First-principles data

r2SCAN gives Rh₂Ti [Pnma] an elastic constant C44 of 71.2 GPa, an elastic constant C55 of 70.3 GPa and an elastic constant C66 of 94.8 GPa.

r2SCAN predicts that Ca₂IrO₆Sn [P2₁/c] has an elastic constant C11 of 246 GPa, an elastic constant C12 of 155 GPa, an elastic constant C13 of 110 GPa, an elastic constant C22 of 296 GPa, an elastic constant C23 of 119 GPa and an elastic constant C33 of 293 GPa.

r2SCAN predicts that AlInZn₂Zr₂ [P6̄m2] has an elastic constant C11 of 201 GPa, an elastic constant C12 of 69.3 GPa, an elastic constant C13 of 72.5 GPa, an elastic constant C33 of 163 GPa and an elastic constant C44 of 88.8 GPa.

r2SCAN+U+rVV10 predicts that MoF5 [Pbcm] has an elastic constant C11 of 19.4 GPa, an elastic constant C12 of 10.0 GPa, an elastic constant C13 of 11.1 GPa, an elastic constant C22 of 21.7 GPa, an elastic constant C23 of 12.7 GPa and an elastic constant C33 of 36.7 GPa.

r2SCAN predicts that Al₂BaPd₅ [Immm] has an elastic constant C11 of 133 GPa, an elastic constant C12 of 69.1 GPa, an elastic constant C13 of 67.4 GPa, an elastic constant C22 of 173 GPa, an elastic constant C23 of 67.7 GPa and an elastic constant C33 of 134 GPa.

r2SCAN gives Rh₆Y₅Zr [Immm] an elastic constant C11 of 171 GPa, an elastic constant C12 of 106 GPa, an elastic constant C13 of 92.9 GPa, an elastic constant C22 of 159 GPa, an elastic constant C23 of 108 GPa and an elastic constant C33 of 166 GPa.

r2SCAN predicts that Ag₂Ca₃ [P4/mbm] has an elastic constant C11 of 51.4 GPa, an elastic constant C12 of 24.6 GPa, an elastic constant C13 of 29.0 GPa, an elastic constant C33 of 42.0 GPa, an elastic constant C44 of 18.2 GPa and an elastic constant C66 of 14.5 GPa.

r2SCAN+U gives Mn₃O₃₂P₈Zn₉ [P1̄] an elastic constant C24 of -6.5 GPa, an elastic constant C25 of 5.8 GPa, an elastic constant C26 of 7.8 GPa, an elastic constant C34 of -11.1 GPa, an elastic constant C35 of 5.1 GPa and an elastic constant C36 of 7.8 GPa.

r2SCAN+rVV10 gives BiGe₂Sr₂ [P4/mbm] an elastic constant C11 of 79.4 GPa, an elastic constant C12 of 36.4 GPa, an elastic constant C13 of 23.6 GPa, an elastic constant C33 of 95.4 GPa, an elastic constant C44 of 30.1 GPa and an elastic constant C66 of 29.8 GPa.

r2SCAN+rVV10 gives Au2O(SeO3)2 [Pba2] an elastic constant C44 of 7.3 GPa, an elastic constant C55 of 6.3 GPa and an elastic constant C66 of 47.3 GPa.

r2SCAN predicts that C₂Li₂O₄ [P2₁/c] has an elastic constant C11 of 17.9 GPa, an elastic constant C12 of 24.1 GPa, an elastic constant C13 of 10.9 GPa, an elastic constant C22 of 94.8 GPa, an elastic constant C23 of 21.9 GPa and an elastic constant C33 of 153 GPa.

r2SCAN gives Lu₂Mo₃O₁₂ [C2/c] an elastic constant C11 of 150 GPa, an elastic constant C12 of 32.1 GPa, an elastic constant C13 of 75.8 GPa, an elastic constant C22 of 135 GPa, an elastic constant C23 of 65.8 GPa and an elastic constant C33 of 147 GPa.

r2SCAN+rVV10 predicts that Hf₂S₆Ti [C2/m] has an elastic constant C46 of 22.6 GPa.

r2SCAN+U gives BaCoP2O7 [P-1] an elastic constant C11 of 179 GPa, an elastic constant C12 of 38.1 GPa, an elastic constant C13 of 46.7 GPa, an elastic constant C22 of 67.7 GPa, an elastic constant C23 of 28.4 GPa and an elastic constant C33 of 139 GPa.

r2SCAN+U predicts that Cu₂Fe₅O₂₄P₆ [P1̄] has an elastic constant C11 of 297 GPa, an elastic constant C12 of 89.7 GPa, an elastic constant C13 of 69.4 GPa, an elastic constant C22 of 204 GPa, an elastic constant C23 of 72.2 GPa and an elastic constant C33 of 165 GPa.

r2SCAN gives RbAlBP2O8(OH) [P21/c] an elastic constant C46 of 23.6 GPa.

r2SCAN+rVV10 gives Ni₂PtS₆ [C2/m] an elastic constant C44 of 62.1 GPa, an elastic constant C55 of 13.0 GPa, an elastic constant C66 of 8.2 GPa, an elastic constant C15 of -0.1 GPa, an elastic constant C25 of 5.6 GPa and an elastic constant C35 of 27.1 GPa.

r2SCAN+rVV10 predicts that CdMg₂Te₃ [Cc] has an elastic constant C11 of 61.0 GPa, an elastic constant C12 of 30.8 GPa, an elastic constant C13 of 27.2 GPa, an elastic constant C22 of 61.1 GPa, an elastic constant C23 of 27.3 GPa and an elastic constant C33 of 65.0 GPa.

r2SCAN gives Ba₂Mg₆Si₃ [P6̄2m] an elastic constant C11 of 83.7 GPa, an elastic constant C12 of 25.5 GPa, an elastic constant C13 of 18.5 GPa, an elastic constant C33 of 95.8 GPa and an elastic constant C44 of 33.1 GPa.

r2SCAN predicts that N₃RuSr [P2/m] has an elastic constant C46 of -5.7 GPa.

r2SCAN gives Tb2CuGe4O12 [P-1] an elastic constant C44 of 44.5 GPa, an elastic constant C55 of 55.7 GPa, an elastic constant C66 of 48.5 GPa, an elastic constant C14 of -10.7 GPa, an elastic constant C15 of -2.1 GPa and an elastic constant C16 of -12.3 GPa.

r2SCAN+U predicts that MoO₆TaV₂ [R3] has an elastic constant C15 of 10.7 GPa.

r2SCAN gives La₃P₂Rh₉ [P3̄m1] an elastic constant C11 of 208 GPa, an elastic constant C12 of 142 GPa, an elastic constant C13 of 140 GPa, an elastic constant C33 of 198 GPa, an elastic constant C44 of 54.8 GPa and an elastic constant C14 of -17.5 GPa.

r2SCAN gives C₂NSe₃Y₆ [C2/m] an elastic constant C44 of 81.8 GPa, an elastic constant C55 of 81.5 GPa, an elastic constant C66 of 69.8 GPa, an elastic constant C15 of -13.3 GPa, an elastic constant C25 of 13.3 GPa and an elastic constant C35 of 0.2 GPa.